DFT results

clean (100) surface of TiN, reaction [C2H5S]* + Ru(tmm)(CO)3 → [C2H5S]Ru(tmm)(CO)2* + CO (Ru(tmm)(CO)3 = tricarbonyl(trimethylenemethane)ruthenium) at a full inhibitor layer of diethyl disulfide (bound by Et2S2 → 2 C2H5S*; 2.8 per nm²), less one molecule per cell,, 10 Pa gas pressure, 1.78 nm² cell by transition-state theory on r²SCAN+rVV10 (remark: not checked against measurements; a higher saddle may lie on the way; from a constrained structure, not a true saddle; with estimated vibrations) => E<sub>a</sub>(from adsorbed state, 250 °C) in the Arrhenius rate law 2.63 eV, log10 of the frequency factor for reaction of the adsorbed molecule in s⁻¹ at 250 °C 13.1, base-10 logarithm of the unimolecular rate constant from the adsorbed state in s⁻¹ at 250 °C -12.3, log10 of the reaction probability per impingement at T = 250 °C -21.9
amorphous HfO2 with 6.7 OH per nm², reaction O-H* + Hf(NO3)4 → O-Hf(NO3)3* + HNO3 at a full inhibitor layer of butanethiol (bound by BuSH + OH* → C4H9S* + H2O; 3.3 per nm²), less one molecule per cell,, 1.19 nm² cell, gas at 10 Pa by transition-state theory on ωB97M-V//r²SCAN+rVV10 (remark: not checked against measurements; a higher saddle may lie on the way; an unconfirmed saddle; one patch of a glass that a learned potential made; with estimated vibrations) => E<sub>a</sub>(from adsorbed state, 250 °C) in the Arrhenius rate law 0.46 eV, base-10 logarithm of the unimolecular rate constant from the adsorbed state in s⁻¹ at 250 °C 8.7, log10 of the reaction probability per impingement at T = 250 °C 0.0
amorphous SiO<sub>2</sub> with 4.1 OH/nm², reaction O-H* + Ru(EtCp)(NC4H4) → O-Ru(EtCp)* + pyrrole (Ru(EtCp)(NC4H4) = (ethylcyclopentadienyl)(pyrrolyl)ruthenium) at a full inhibitor layer of (dimethylamino)trimethylsilane (bound by SiMe3(NMe2) + H* → SiC3H9* + C2H7N; 2.8 per nm²), 10 Pa gas pressure, 1.45 nm² cell by transition-state theory on HSE06-D3(BJ)//r²SCAN+rVV10 (remark: not checked against measurements; one patch of a glass that a learned potential made; the slab has a lower form; with estimated vibrations) => base-10 logarithm of the per-site net rate in s⁻¹ at 150 °C, assuming no competing reactions -10.7, base-10 logarithm of the per-site net rate in s⁻¹ at 250 °C, assuming no competing reactions -8.0, base-10 logarithm of the per-site net rate in s⁻¹ at 350 °C, assuming no competing reactions -6.1
bare W(110) slab, HfCl4 adsorbed on a full inhibitor layer of FC6H4NH2 (bound by FC6H4NH2 → C6H5NF* + ½ H2; 2.7 per nm²), 1.48 nm² surface unit cell by rev-vdW-DF2//r²SCAN+rVV10 (remark: not checked against measurements) => non-dissociative adsorption energy (negative if bound) -0.47 eV
NH<sub>2</sub>/NH-terminated amorphous Si<sub>3</sub>N<sub>4</sub> (4.3 NH<sub>2</sub>/nm², 4.3 NH/nm²), reaction [C2H4S2]H* + Ru(EtCp)2 → [C2H4S2]Ru(EtCp)* + EtCpH (Ru(EtCp)2 = bis(ethylcyclopentadienyl)ruthenium) at a full inhibitor layer of 1,2-ethanedithiol (bound by ethanedithiol + NH2* → C2H5S2* + NH3; 3.4 per nm²), 10 Pa gas pressure, 1.16 nm² cell by transition-state theory on optB88-vdW//r²SCAN+rVV10 (remark: not checked against measurements; crowded by its periodic images; its edge-sharing tetrahedra may be unusually reactive; one patch of a glass that a learned potential made; the reference layer relaxed to a lower form; the slab has a lower form; with estimated vibrations) => E<sub>a</sub>(from adsorbed state, 250 °C) in the Arrhenius rate law 1.47 eV, base-10 logarithm of the unimolecular rate constant from the adsorbed state in s⁻¹ at 250 °C -0.5
bare Co(0001) slab, reaction CCTBA → Co2(CO)5(C6H10)* + CO* (CCTBA = dicobalt hexacarbonyl tert-butylacetylene), 1.47 nm² surface unit cell by optB88-vdW//r²SCAN+rVV10 (remark: r2SCAN+rVV10 missed its lab check on barriers; from a constrained structure, not a true saddle) => activation energy from the adsorbed state 0.29 eV, energy of the transition state with respect to the separated reactants -3.72 eV
clean (100) surface of TiC, (cyclopentadienyl)tris(dimethylamido)hafnium adsorbed, 1.21 nm² surface unit cell by rev-vdW-DF2//r²SCAN+rVV10 (remark: not checked against measurements) => non-dissociative adsorption energy (negative if bound) -1.36 eV
bare Pt(111) slab, (ethylcyclopentadienyl)(pyrrolyl)ruthenium adsorbed, 1.07 nm² surface unit cell by r²SCAN+rVV10 (remark: a lower, reacted state exists; its electronic state is in doubt) => Δμ per cell on adsorption (positive for positive end outward) 1.12 e Å, work function change ΔΦ on adsorption -1.91 eV, zero-point energy correction to the adsorption energy 0.00 eV, ΔS<sub>ads</sub>^harm at 250 °C, 1 bar -202 J/(mol K)
(0001)-oriented Ru with a (2×2) superstructure of hcp-bound O (one O per four surface Ru atoms), reaction Ru(EtCp)2 → C14H17Ru* + H* (by C-H scission, on the surface's metal atoms; Ru(EtCp)2 = bis(ethylcyclopentadienyl)ruthenium) at a full inhibitor layer of aniline (bound by aniline → C6H6N* + ½ H2; 4.0 per nm²), 1.76 nm² surface unit cell by rev-vdW-DF2//r²SCAN+rVV10 (remark: not checked against measurements) => energy of the transition state with respect to the separated reactants 1.56 eV, activation energy from the adsorbed state 2.16 eV, ΔE<sub>TS</sub> = E<sub>TS</sub>(with inhibitor) − E<sub>TS</sub>(without inhibitor), best site on each surface 2.38 eV, energy change of reaction from isolated reactants to adsorbed products 0.95 eV
bare Cu(111), reaction [C6H6N]* + Ta(NtBu)(NMe2)3 → NMe2* + [C6H6N]Ta(NtBu)(NMe2)2 (Ta(NtBu)(NMe2)3 = (tert-butylimido)tris(dimethylamido)tantalum) at a full inhibitor layer of aniline (bound by aniline → C6H6N* + ½ H2; 5.4 per nm²), less one molecule per cell,, 1.48 nm² cell by rev-vdW-DF2//r²SCAN+rVV10 (remark: not checked against measurements; a surface atom is drawn up, over an unknown barrier) => energy change of reaction from isolated reactants to adsorbed products 0.57 eV, E(separated products) − E(separated reactants) 1.76 eV
amorphous Al<sub>2</sub>O<sub>3</sub> surface with 7.2 OH per nm², after dissociative adsorption Ru(chd)(CO)<sub>3</sub> → Ru(chd)(CO)<sub>2</sub>* + CO, reaction Ru(chd)(CO)2* + H2 → Ru(chd)(CO)(H2)* + CO, 1.11 nm² surface unit cell by r²SCAN+rVV10 (remark: one patch of a glass that a learned potential made; the slab has a lower form) => Bader partial charge on the reacting Ru atom in the transition-state structure 0.76 e, Bader partial charge on the reacting C atom in the transition-state structure 1.10 e
bare NiSi(010), in the setting Pnma, whose b is the shortest axis versus methylated amorphous SiO2 (a model of SiOCH), with 2.8 Si-CH3 and 1.4 OH per nm², initial uptake of bis(ethylcyclopentadienyl)ruthenium with no inhibitor, precursor partial pressure 10 Pa by transition-state theory on r²SCAN+rVV10 (no better than guessing on published processes) (remark: this method missed its lab check on sticking probabilities; first steps on ideal surfaces, not a film's selectivity; one patch of a glass that a learned potential made; the limits are for a further step that takes 1 s or no time; the slab has a lower form; the slab may have a lower form; this approach missed its lab check on selectivity; uptake on NiSi(010) may be too high; uptake on SiOCH may be too high) => lower limit of lg(r_NiSi(010)/r_SiOCH) at 150 °C 18.8, upper limit of log10 of the uptake rate on NiSi(010) over that on SiOCH at 150 °C 22.8